Computed values

Within RPBE at r2SCAN's lattice, the C(B)-v(B) associate in cubic BN (charge +1, Cs symmetry) is found to have a mean separation of the defect's carbon atom from 3 neighbouring nitrogen atoms of 1.493 Å.